Simulation summary

DFT-r2SCAN run on Na2BaMg(PO4)2 (P-3m1) finished: ratio of bulk modulus to shear modulus = 1.77, P-wave velocity VP = 6.40 km s⁻¹, transverse acoustic velocity = 3.63 km s⁻¹, average sound speed v_avg = 4.04 km s⁻¹, Debye characteristic temperature = 522 K, glass limit of κ_lat = 1.4 W/m·K
r²SCAN+SOC run on HfMn3Rh4 (Im-3m, cubic) finished: spin magnetization = 1.33 T